Task: estimate the HSE06 on r2SCAN geometries result for a Zn atom (bonded to 4 O; 2.97 Å from the defect) at interstitial H (charge +1; as a hydroxyl; nearest metals Zn at 2.4 Å, Zn at 2.6 Å, In at 2.7 Å, In at 2.9 Å and Zn at 3.0 Å) in amorphous InGaZnO_x (In/Ga/Zn molar ratio 5/1/6) (remark: such values missed their lab check; a learned potential made the glass).
Answer: C_Q (e²qQ/h) of ⁶⁷Zn 31.5 MHz

Task: estimate the HSE06 on r2SCAN geometries result for a Zn atom (bonded to 4 O; 1.97 Å from the defect) at an O vacancy (charge +2; the missing O was bonded to 2 Ga and 1 Zn; nearest metals Ga at 1.8 Å, Zn at 2.0 Å, Ga at 2.7 Å, Zn at 3.0 Å and Zn at 3.5 Å) in amorphous InGaZnO_x (In/Ga/Zn molar ratio 1/3/6) (remark: such values missed their lab check; a learned potential made the glass; includes a lasting rearrangement of the glass).
Answer: C_Q (e²qQ/h) of ⁶⁷Zn 37.5 MHz

Q: What does HSE06 on r2SCAN geometries give for a Zn atom (bonded to 4 O; 3.60 Å from the defect) at an O vacancy holding one H (charge -1; as H on metal; the missing O was bonded to 1 In, 1 Ga and 1 Zn; nearest metals Ga at 1.8 Å, Zn at 2.1 Å, In at 2.6 Å, Zn at 2.7 Å and Zn at 3.3 Å) in amorphous InGaZnO4 (remark: such values missed their lab check; a learned potential made the glass; it may ionize in a larger cell; metals trap two of the electrons, and in HSE06 such forms are almost never as stable as charge +1; includes a lasting rearrangement of the glass)?
A: The C_Q (e²qQ/h) of ⁶⁷Zn is 17.9 MHz.

Q: What does r2SCAN give for a Zn atom (bonded to 4 O at 1.89 to 2.07 Å) in amorphous InGaZnO_x (In/Ga/Zn molar ratio 2/1/1) (defect-free, quenched sample 2) (remark: such values missed their lab check; a learned potential made the glass)?
A: The C_Q (e²qQ/h) of ⁶⁷Zn is -14.7 MHz and the EFG asymmetry parameter η is 0.63.

Q: What does HSE06 on r2SCAN geometries give for a Zn atom (bonded to 4 O at 1.88 to 1.99 Å) in amorphous gallium-zinc oxide (1:2 Ga:Zn) (defect-free, quenched sample 2) (remark: such values missed their lab check; a learned potential made the glass)?
A: The C_Q (e²qQ/h) of ⁶⁷Zn is 27.4 MHz.

Task: estimate the LAK on r2SCAN geometries result for a Zn atom (bonded to 4 O; 3.40 Å from the defect) at an O vacancy holding one H (charge +1; as H on metal; the missing O was bonded to 2 In and 2 Zn; nearest metals Zn at 1.8 Å, Zn at 1.9 Å, In at 2.0 Å, In at 2.6 Å and In at 3.7 Å) in amorphous InGaZnO_x (In/Ga/Zn molar ratio 4/2/3) (remark: such values missed their lab check; a learned potential made the glass).
Answer: C_Q (e²qQ/h) of ⁶⁷Zn -16.6 MHz

Task: estimate the LAK on r2SCAN geometries result for a Zn atom (bonded to 5 O; to 4 O without the defect; 3.97 Å from the defect) at an O vacancy holding two H (charge +2; as one H on metal and a hydroxyl; the missing O was bonded to 3 In and 1 Ga; nearest metals Ga at 1.7 Å, In at 2.3 Å, In at 2.6 Å, In at 2.9 Å and In at 3.3 Å) in amorphous InGaZnO_x (In/Ga/Zn molar ratio 3/1/1) (remark: such values missed their lab check; a learned potential made the glass).
Answer: C_Q (e²qQ/h) of ⁶⁷Zn -11.8 MHz

Task: estimate the r2SCAN result for a Zn atom (bonded to 4 O at 1.87 to 2.01 Å) in amorphous indium-zinc oxide (1:5 In:Zn) (defect-free, quenched sample 1) (remark: such values missed their lab check; a learned potential made the glass).
Answer: C_Q (e²qQ/h) of ⁶⁷Zn -19.4 MHz and EFG asymmetry parameter η 0.77

Task: estimate the HSE06 on r2SCAN geometries result for a Zn atom (bonded to 4 O at 1.90 to 2.03 Å) in amorphous indium-zinc oxide (1:1 In:Zn) (defect-free, quenched sample 1) (remark: such values missed their lab check; a learned potential made the glass).
Answer: C_Q (e²qQ/h) of ⁶⁷Zn -22.7 MHz

Task: estimate the LAK on r2SCAN geometries result for a Zn atom (bonded to 4 O; 3.43 Å from the defect) at an O vacancy holding one H (charge -1; as H on metal; the missing O was bonded to 1 In, 1 Ga and 1 Zn; nearest metals Ga at 1.8 Å, Zn at 2.0 Å, In at 2.5 Å, Zn at 3.0 Å and Zn at 3.3 Å) in amorphous InGaZnO_x (In/Ga/Zn molar ratio 2/1/2) (remark: such values missed their lab check; a learned potential made the glass; it may ionize in a larger cell; metals trap two of the electrons, and in HSE06 such forms are almost never as stable as charge +1; includes a lasting rearrangement of the glass).
Answer: C_Q (e²qQ/h) of ⁶⁷Zn 15.4 MHz

Task: estimate the r2SCAN result for a Zn atom (bonded to 4 O; 3.69 Å from the defect) at an O vacancy holding one H (charge +1; as H on metal; the missing O was bonded to 1 In and 3 Zn; nearest metals In at 1.9 Å, Zn at 2.0 Å, Zn at 2.0 Å, Zn at 2.3 Å and Zn at 3.4 Å) in amorphous indium-zinc oxide (1:3 In:Zn) (remark: such values missed their lab check; a learned potential made the glass; includes a lasting rearrangement of the glass).
Answer: C_Q (e²qQ/h) of ⁶⁷Zn 30.1 MHz and EFG asymmetry parameter η 0.35

Q: What does LAK on r2SCAN geometries give for a Zn atom (bonded to 4 O; 3.35 Å from the defect) at interstitial H (charge +1; as a hydroxyl; nearest metals Ga at 2.2 Å, Ga at 2.5 Å, Ga at 2.7 Å, In at 2.8 Å and Ga at 3.3 Å) in amorphous InGaZnO_x (In/Ga/Zn molar ratio 2/2/1) (remark: such values missed their lab check; a learned potential made the glass)?
A: The C_Q (e²qQ/h) of ⁶⁷Zn is -24.9 MHz.

Q: What does HSE06 on r2SCAN geometries give for a Zn atom (bonded to 4 O; 3.86 Å from the defect) at an O vacancy holding one H (charge +1; as H on metal; the missing O was bonded to 1 Ga and 2 Zn; nearest metals Ga at 1.9 Å, Zn at 2.0 Å, Zn at 2.6 Å, Zn at 2.8 Å and Zn at 2.9 Å) in amorphous gallium-zinc oxide (1:5 Ga:Zn) (remark: such values missed their lab check; a learned potential made the glass; includes a lasting rearrangement of the glass)?
A: The C_Q (e²qQ/h) of ⁶⁷Zn is -21.3 MHz.

Task: estimate the r2SCAN result for a Zn atom (bonded to 4 O; 3.17 Å from the defect) at interstitial H (charge -1; as H on metal; nearest metals Zn at 1.7 Å, In at 1.9 Å, Zn at 3.2 Å, Ga at 3.3 Å and Ga at 3.3 Å) in amorphous InGaZnO_x (In/Ga/Zn molar ratio 1/1/2) (remark: such values missed their lab check; a learned potential made the glass; usually not the lowest form at this charge).
Answer: C_Q (e²qQ/h) of ⁶⁷Zn 31.2 MHz and EFG asymmetry parameter η 0.38

Q: What does r2SCAN give for a Zn atom (bonded to 5 O; 2.86 Å from the defect) at interstitial H (charge -1; as a hydroxyl; nearest metals Zn at 2.5 Å, Zn at 2.6 Å, In at 2.7 Å, In at 2.8 Å and Zn at 2.9 Å) in amorphous InGaZnO_x (In/Ga/Zn molar ratio 1/1/4) (remark: such values missed their lab check; a learned potential made the glass; it may ionize in a larger cell; metals trap two of the electrons, and in HSE06 such forms are almost never as stable as charge +1)?
A: The C_Q (e²qQ/h) of ⁶⁷Zn is -10.0 MHz and the EFG asymmetry parameter η is 0.48.

Task: estimate the HSE06 on r2SCAN geometries result for a Zn atom (bonded to 4 O; to 5 O without the defect; 2.67 Å from the defect) at an O vacancy holding two H (charge 0; as two H on metals; the missing O was bonded to 2 In, 1 Ga and 1 Zn; nearest metals In at 1.6 Å, Ga at 1.8 Å, Zn at 2.7 Å, In at 3.3 Å and Ga at 3.8 Å) in amorphous InGaZnO_x (In/Ga/Zn molar ratio 1/3/2) (remark: such values missed their lab check; a learned potential made the glass; the structure isn't a minimum in HSE06; includes a lasting rearrangement of the glass).
Answer: C_Q (e²qQ/h) of ⁶⁷Zn 29.4 MHz

Q: What does r2SCAN give for a Zn atom (bonded to 4 O at 1.93 to 2.06 Å) in amorphous In-Ga-Zn oxide (In:Ga:Zn = 5:1:3) (defect-free, quenched sample 3) (remark: such values missed their lab check; a learned potential made the glass)?
A: The C_Q (e²qQ/h) of ⁶⁷Zn is 10.1 MHz and the EFG asymmetry parameter η is 0.62.

Q: What does LAK on r2SCAN geometries give for a Zn atom (bonded to 4 O at 1.93 to 2.09 Å) in amorphous indium-zinc oxide (1:2 In:Zn) (defect-free, quenched sample 1) (remark: such values missed their lab check; a learned potential made the glass)?
A: The C_Q (e²qQ/h) of ⁶⁷Zn is 22.7 MHz.

Task: estimate the LAK on r2SCAN geometries result for a Zn atom (bonded to 4 O; 3.38 Å from the defect) at an O vacancy (charge +2; the missing O was bonded to 2 Ga and 1 Zn; nearest metals Ga at 1.9 Å, Ga at 2.0 Å, Zn at 2.2 Å, Zn at 3.1 Å and Ga at 3.2 Å) in amorphous Ga-Zn oxide (Ga:Zn = 1:1) (remark: such values missed their lab check; a learned potential made the glass).
Answer: C_Q (e²qQ/h) of ⁶⁷Zn -17.9 MHz